Ta₂Ni₃ [P4/nmm, #129] | MACE-MPA-0 (machine-learned potential) | V/N: 13.8 A^3/atom
YZrGe [I4/mmm], As substituting for Ge, 1 in 10 | MACE-MPA-0 (machine-learned potential) | substitution energy: -0.93 eV
Sc₂Ta₃C₄(001) surface [C2/m, #12], d_slab = 20.6 Å | r2SCAN meta-GGA | computed bandgap: 0.00 eV
WMn₂ [Fd-3m, #227], Cr_{Mn} center, 1 out of 16 | OFR2 (remark: doubtful: it includes the strain energy of another functional's geometry) | substitution energy: 0.25 eV
Sr₂Bi₂O₂S₃ [C2/m, #12] | DFT (PBEsol) | direction-averaged hole mass m_h (harmonic mean): 0.513 m_e | Hill-averaged shear modulus G_H: 25.13 GPa | Hill Young's modulus E_H: 64.58 GPa | Poisson's ratio (Voigt–Reuss–Hill average): 0.285 | polycrystalline longitudinal sound velocity: 3.728 km s⁻¹
GaS [R-3m], Al substituting for S, 1 in 26 | rVV10 | substitution energy: 3.68 eV
Sb₂Se₂Te [R3m, #160], Cl_{Te} center, 1 out of 7 | DFT-LDA | substitution energy: -0.36 eV
Mg2BiVO6 [Cmcm], Se substituting for O (4-fold site), 1 in 24 | r2SCAN meta-GGA | substitution energy: 4.17 eV
VNi₂Al₃ [P4/mmm, #123], neutral Nᵢ center, 24-atom supercell, elemental reference states | vdW-DF2 | E_form: -1.18 eV
Mg₂LaAu₄Zn(11-20) surface [R-3m, #166], d_slab = 11.3 Å | r2SCAN+D3(BJ)-ATM (remark: doubtful) | electronic density of states near the Fermi level (within about 0.2 eV): 0.541 states/eV per atom
Hf₆Zr₂C₃N₅ [Cm, #8], neutral v_{N} center (site 1 of 5), 48-atom host supercell | HSE06 hybrid DFT | electronic density of states near the Fermi level (within about 0.4 eV): 0.212 states/eV per atom
Ba₃SrCu₂Si₄O₁₄ [Cm, #8] | r2SCAN0 | V/N: 14.7 A^3/atom
TaCu5 [P4/mmm], (110) surface, 7.7 Å film | DFT-LDA | vacuum work function: 4.64 eV
AlN(110) surface [P4₂/mnm, #136], d_slab = 13.1 Å | PET-OMat-S (machine-learned potential) | surface energy per unit area: 2.28 J m-2
Mg₂Pd₈Zn [P4/mmm, #123] | DFT (PBEsol) | bulk modulus B: 147 GPa
Mn₂AlO₆(10-10) surface [P-31m, #162], d_slab = 12.2 Å | r2SCAN meta-GGA | surface energy per unit area: 2.07 J m-2
Rh₃Ni₄, film with its surfaces parallel to the (001) planes, approx. thickness: 12 Å, orientation: {100} (parent cubic basis) | PBEsol+SOC | electronic density of states near the Fermi level (within about 0.2 eV): 1.842 states/eV per atom | maximum local spin moment: 0.696 μ_B | largest magnitude of the atomic orbital moment μ_L: 0.057 μ_B
Ag₂CdSiSeTe₃ [Cm, #8] | MACE-MPA-0+D3(BJ) (machine-learned potential) | V/N: 29.5 A^3/atom
B₆P₅As [Cm, #8], neutral v_{P} center (site 4 of 5), 24-atom supercell, elemental reference states | r2SCAN meta-GGA (remark: doubtful: the cell, or its vacuum, may be too small for this result) | E_form: 4.71 eV
Sb₂Si₂O₇ [C2/m, #12] | r2SCAN meta-GGA | electron band mass: 0.71 m_e
Ti₆V₆Mn₂Cu [Fmmm, #69] | HSE06 hybrid DFT (remark: doubtful: it includes the strain energy of another functional's geometry) | energy of mixing ΔE_mix (reference states: Ti₂V₂Mn and Ti₂V₂Cu, both in space group I4/mmm): 18.73 meV atom⁻¹
cubic Laves phase ZrMo₂, neutral Zr_{Mo} center, 24-atom host supercell | r2SCAN meta-GGA | average outward relaxation of the first-neighbor shell around the defect: 0.053 Å | max. displacement of host atoms: 0.057 Å
Pt₂CuGa [I4/mmm, #139] | r2SCAN meta-GGA | cell length a: 3.999 Å | c: 6.968 Å | density: 15.60 g/cm^3 | mean NN distance: 2.652 Å | shortest interatomic distance: 2.652 Å
HfTe2Cl2 [C2/m] | DFT (PBEsol) | electronic density of states near the Fermi level (within about 0.2 eV): 0.200 states/eV per atom